Computed values

## V2Ru3Ir3 (space group Pm), neutral V-on-Ru antisite (site 1 of 3), 32-atom cell, from the pure elements
LDA results
remark: doubtful: it includes the strain energy of another functional's geometry
defect formation enthalpy ΔH_f: -0.51 eV

## GeSi2 (space group P63/mmc, no. 194), neutral Ge vacancy, in the silicon-rich limit, using a cell of 36 atoms
PBEsol results
defect formation enthalpy ΔH_f: 2.33 eV

## InAl5P4As2 (space group Pm), neutral P vacancy (site 2 of 4), 24-atom cell, from the pure elements
PET-MAD-S 1.6 (machine-learned potential) results
defect formation enthalpy ΔH_f: 4.33 eV

## Tc2P3 (space group C2/m, no. 12), neutral C at an interstitial site, in the phosphorus-rich limit, using a cell of 30 atoms
MACE-MPA-0 (machine-learned potential) results
defect formation enthalpy ΔH_f: 3.10 eV

## ordered MoS1.75Te0.25 (space group P3m1, no. 156), neutral S vacancy (site 1 of 7), 36-atom cell, chemical potentials of the pure elements
r2SCAN+D3(BJ) results
defect formation enthalpy ΔH_f: 3.47 eV

## Mg3AgIn12 (space group P4/mmm, no. 123), neutral Ag antisite on the Mg site (site 2 of 2), 32-atom cell, chemical potentials of the pure elements
GAM results
remark: doubtful: it includes the strain energy of another functional's geometry
defect formation enthalpy ΔH_f: 0.06 eV

## SnGe5SSe5 (space group Pm, no. 6), neutral S antisite on the Ge site (site 3 of 5), 24-atom cell, chemical potentials of the pure elements
PET-OMat-S (machine-learned potential) results
defect formation enthalpy ΔH_f: 1.44 eV

## Cd2Zn4SeTe5 (space group P1, no. 1), neutral Zn vacancy (site 1 of 4), 24-atom cell, chemical potentials of the pure elements
PBEsol results
defect formation enthalpy ΔH_f: 2.15 eV

## GeSi7C7Sn (space group Pmm2, no. 25), neutral C self-interstitial, 32-atom cell, chemical potentials of the pure elements
r2SCAN results
remark: doubtful
defect formation enthalpy ΔH_f: 3.07 eV

## MgNiF5 (space group C2/c, no. 15), neutral Mg self-interstitial, 28-atom cell, chemical potentials of the pure elements
HSE06 results
remark: not the ground state; doubtful: it includes the strain energy of another functional's geometry
defect formation enthalpy ΔH_f: -7.92 eV

## CaScS2 (space group R-3m), neutral Ca vacancy, 28-atom cell, from the pure elements
r2SCAN+D3(BJ)-ATM results
defect formation enthalpy ΔH_f: 1.84 eV

## Pb3SnS4 (space group P21/m, no. 11), neutral Pb vacancy (site 3 of 3), 32-atom cell, chemical potentials of the pure elements
LDA results
remark: doubtful: it includes the strain energy of another functional's geometry
defect formation enthalpy ΔH_f: 2.04 eV

## Mg3Cd2HgS6 (space group Cm, no. 8), neutral S vacancy (site 2 of 6), 36-atom cell, chemical potentials of the pure elements
r2SCAN results
defect formation enthalpy ΔH_f: 2.42 eV

## IrPt3 (space group Pm-3m, no. 221), neutral Ir antisite on the Pt site, in the iridium-rich limit, using a cell of 32 atoms
PBEsol results
defect formation enthalpy ΔH_f: 0.17 eV

## Hf6C3N2O (space group P-1, no. 2), neutral C vacancy (site 2 of 2), 36-atom cell, chemical potentials of the pure elements
SOGGA results
remark: doubtful: it includes the strain energy of another functional's geometry
defect formation enthalpy ΔH_f: 2.45 eV

## TiTaSn4 (space group I4/mcm, no. 140), neutral Sn antisite on the Ti site, 24-atom cell, chemical potentials of the pure elements
PBEsol results
defect formation enthalpy ΔH_f: 0.97 eV

## Au4Ag3Bi (space group Pmma, no. 51), neutral Ag vacancy (site 3 of 3), 32-atom cell, chemical potentials of the pure elements
MACE-MPA-0 (machine-learned potential) results
remark: doubtful: the cell, or its vacuum, may be too small for this result
defect formation enthalpy ΔH_f: 0.31 eV

## Zr2CoNi9 (space group P4/mmm, no. 123), neutral Zr vacancy, 48-atom cell, chemical potentials of the pure elements
PBEsol results
defect formation enthalpy ΔH_f: 3.71 eV

## Au2AgCuIn2 (space group P-4m2, no. 115), neutral Cu self-interstitial, 24-atom cell, chemical potentials of the pure elements
PBEsol results
remark: doubtful
defect formation enthalpy ΔH_f: -0.30 eV

## Sc4NiIn3 (space group P4/mmm, no. 123), neutral Sc vacancy (13-fold site), 32-atom cell, chemical potentials of the pure elements
r2SCAN results
remark: doubtful
defect formation enthalpy ΔH_f: 2.12 eV

## Hf2CuAs4 (space group P-4m2, no. 115), neutral Cu vacancy, 28-atom cell, chemical potentials of the pure elements
r2SCAN results
defect formation enthalpy ΔH_f: 0.45 eV

## Sc3RhGa2 (space group P4/mmm, no. 123), neutral Sc antisite on the Ga site, 24-atom cell, chemical potentials of the pure elements
SOGGA results
remark: doubtful: it includes the strain energy of another functional's geometry
defect formation enthalpy ΔH_f: 1.79 eV

## Ti3Ru2Cu (space group P4/mmm, no. 123), neutral Ti antisite on the Cu site, 24-atom cell, chemical potentials of the pure elements
PBEsol results
defect formation enthalpy ΔH_f: 0.59 eV

## MgCd3Hg4Te8 (space group Pmm2, no. 25), neutral Hg antisite on the Cd site (site 1 of 3), 32-atom cell, chemical potentials of the pure elements
PBEsol results
defect formation enthalpy ΔH_f: 0.49 eV